Calculated properties

crystal  functional  remark  thermodynamic energy threshold E$_{thr}$ at 0 K [eV]
the gas-phase ion-pair formation e⁻ + SH(NEt2) → S(NEt2)⁺ + H⁻ + e⁻  ωB97M-V//ωB97X-D3(BJ)  not checked against measurements  9.57
the gas-phase ion-pair formation e⁻ + RuI2(CO) → RuI2⁻ + CO⁺ + e⁻  B2GP-PLYP-D3(BJ)//ωB97X-D3(BJ)  not checked against measurements  12.79
gas-phase dissociative ionization e⁻ + Mo(NtBu)2 → Mo(NtBu) + NtBu⁺ (rearranged) + 2 e⁻  B2GP-PLYP-D3(BJ)//ωB97X-D3(BJ)  not checked against measurements; a ground state's spin is unsure; spin-contaminated  11.12
electron-impact ion-pair formation from gas-phase AlH$_{2}$I giving AlHI⁺ and H⁻  PBE0-D3(BJ)//ωB97X-D3(BJ)  not checked against measurements  9.92